Computed values

crystal, space group, case, theory, calculated minimum direct energy gap [eV]
TiSiO4, C2/m, "(100) surface, 13.3 Å film", PBE, 1.658
(11-20)-oriented trigonal CdZnTe2 surface, No. 156, film 6.6 angstroms in thickness, PBEsol, 2.004